PBEsol gives a neutral B interstitial in LaRhNiSnAs [P4/nmm] (30-atom cell, from the pure elements) a defect formation energy of 1.30 eV.
MACE-MPA-0 (machine-learned potential) gives monoclinic Sc8C2TeSeS2 [C2/m] an energy of formation of -1.07 eV/atom.
MACE-MPA-0 (machine-learned potential) predicts that an O dopant on a N site (next to 3 Ca and 3 Zr) in rhombohedral Ca4Zr3TaN8 [R-3m] (site fraction 1/16) has a substitution energy of -2.75 eV.
r2SCAN predicts that Tl2HfCl4IBr [Cm] has a bulk modulus of 14 GPa.
evGW0@r2SCAN predicts that tetragonal Cs2InF5 [P4/mmm] has a calculated widest gap near the Fermi level of 9.230 eV and a calculated gap between filled and empty levels of 9.230 eV.
r2SCAN gives a La dopant on a Ta site in M'-GdTaO4 (site fraction 1/4) (remark: doubtful: it includes the strain energy of another functional's geometry) a substitution energy of 4.80 eV.
PBEsol predicts that cubic Cs2UBr6 [Fm-3m] has a largest spin moment on one atom of 1.928 μB.
HSE06 gives the (11-20) surface of SrRuAlO6 [P312] (5.0 Å film) a calculated band gap of 1.03 eV.